Ge(100)-(2×1), with one H on each dimer atom, reaction Ge-H* + MoF6 → Ge-F* + MoHF5, 1.28 nm² cell, gas at 10 Pa | transition-state theory on r²SCAN+rVV10 (remark: not checked against measurements) | Arrhenius activation energy for desorption of the gaseous product at 250 °C 0.73 eV | log10 of the prefactor of desorption of the gaseous product in s⁻¹ at 250 °C 17.4 | log10 of the first-order rate constant for desorption of the gaseous product in s⁻¹ at 250 °C 10.4
clean tungsten (110) surface, reaction MoCl5 → MoCl4* + Cl* at a full inhibitor layer of (3-aminopropyl)triethoxysilane (bound by APTES → SiC7H18NO2* + C2H5O*; 1.3 per nm²), less one molecule per cell,, A = 1.48 nm² per cell | optB88-vdW//r²SCAN+rVV10 (remark: not checked against measurements; other bonds change too) | reaction energy from the separated reactants to the adsorbed products -6.81 eV
(0001) face of 4H-SiC with a single hydrogen atom on every outermost silicon, reaction Mo(PhEt)2 → Mo(PhEt)* + PhEt (Mo(PhEt)2 = bis(ethylbenzene)molybdenum), 10 Pa gas pressure, 0.98 nm² cell | transition-state theory on r²SCAN+rVV10 (remark: this method missed its lab check on sticking probabilities; a lower path may exist; a structure isn't fully relaxed; crowded by its periodic images; on the hexagonally stacked one of this polytype's two terraces) | lg(r_net / s⁻¹) per site, competing pathways excluded, T = 150 °C -18.9 | lg(r_net / s⁻¹) per site, competing pathways excluded, T = 250 °C -15.4 | lg(r_net / s⁻¹) per site, competing pathways excluded, T = 350 °C -13.1 | lg(r_net / s⁻¹) per site, competing pathways excluded, T = 450 °C -11.3
bare TiN(100), reaction Mo(CO)6 → Mo(CO)5* + CO* at a full inhibitor layer of aniline (bound by aniline → C6H6N* + ½ H2; 4.5 per nm²), less one molecule per cell,, 1.78 nm² cell, gas at 10 Pa | transition-state theory on rev-vdW-DF2//r²SCAN+rVV10 (remark: not checked against measurements; its electronic state is in doubt; the product can fall back, so it assumes a further step that takes 1 s; with estimated vibrations) | lg(r_net / s⁻¹) per site, competing pathways excluded, T = 150 °C -22.9 | lg(r_net / s⁻¹) per site, competing pathways excluded, T = 250 °C -21.5 | lg(r_net / s⁻¹) per site, competing pathways excluded, T = 350 °C -20.6
model ruthenium native oxide, disordered RuO2 on Ru(0001), OH density 3.8 per nm², MoCl5 adsorbed on a full inhibitor layer of acetylacetone (enol) (bound by Hacac + OH* → C5H7O2* + H2O; 2.5 per nm²), A = 1.57 nm² per cell | transition-state theory on r²SCAN+rVV10 (remark: not checked against measurements; one patch of a glass that a learned potential made; with estimated vibrations) | molecular desorption activation energy from the local Arrhenius slope at 400 °C 1.61 eV | log10 A (s⁻¹), molecular desorption, 400 °C 19.0 | log10[k_des,mol (s⁻¹)] at 250 °C 3.5 | log10[k_des,mol (s⁻¹)] at 400 °C 7.0 | log10[k_des,mol (s⁻¹)] at 550 °C 9.1
SiOCH, modeled as methylated amorphous SiO2 with 2.8 Si-CH3 and 1.4 OH per nm², reaction O-[C3H9Si]* + Al(iBu)3 → O-Al(iBu)2* + [C3H9Si]iBu (Al(iBu)3 = triisobutylaluminium) at a full inhibitor layer of (dimethylamino)trimethylsilane (bound by SiMe3(NMe2) + H* → SiC3H9* + C2H7N; 0.7 per nm²), A = 1.45 nm² per cell | r²SCAN+rVV10 (remark: one patch of a glass that a learned potential made; the slab may have a lower form) | q_B(reacting O, TS) from Bader charge analysis -1.72 e | q_B(reacting Si, TS) from Bader charge analysis 2.88 e | q_B(reacting Al, TS) from Bader charge analysis 2.40 e | q_B(reacting C, TS) from Bader charge analysis -0.70 e
(0001) face of ruthenium with atomic oxygen adsorbed in one of every four hcp hollows (2×2 periodicity), reaction O-[C3H9Si]* + Hf(NMe2)4 → O-Hf(NMe2)3* + [C3H9Si]NMe2 (Hf(NMe2)4 = tetrakis(dimethylamido)hafnium) at a full inhibitor layer of (dimethylamino)trimethylsilane (bound by SiMe3(NMe2) → SiC3H9* + C2H6N*; 1.1 per nm²), A = 1.76 nm² per cell | optB88-vdW//r²SCAN+rVV10 (remark: not checked against measurements) | reaction energy from the separated reactants to the adsorbed products -2.03 eV
clean copper (111) surface, reaction Ru(EtCp)2 → Ru(EtCp)* + EtCp* (Ru(EtCp)2 = bis(ethylcyclopentadienyl)ruthenium) at a full inhibitor layer of butyltrihydroxysilane (bound by Si(nBu)(OH)3 → SiC4H11O3* + ½ H2; 5.4 per nm²), A = 1.48 nm² per cell | rev-vdW-DF2//r²SCAN+rVV10 (remark: not checked against measurements; a surface atom is drawn up, over an unknown barrier; from a constrained structure, not a true saddle; the reference layer relaxed to a lower form) | apparent activation energy relative to the separated reactants 4.21 eV | transition-state energy relative to the adsorbed state 4.65 eV